{"compound": "NbNaTe2", "space_group": "R3m", "system": "gap: G0W0, wavelength: 1064, thickness: 500", "method": "an independent-particle absorption spectrum (r2SCAN, shifted to G0W0's gap)", "remark": "on G0W0's gap", "linear absorption coefficient at a wavelength of 1064 nm [per μm]": 9.56, "photovoltaic efficiency limit for an absorber thickness of 500 nm [%]": 19.3, "real part of the complex refractive index at 1064 nm": 4.49, "Δn(1064 nm)": 1.840}